DFT results

(100) orthorhombic As1 Ba4 Br5 surface (Immm, orthorhombic), t$_{film}$ = 9.7 Å; vdW-DF3-opt1 (remark: doubtful: it includes the strain energy of another functional's geometry); surface energy per unit area: 0.5 J m⁻²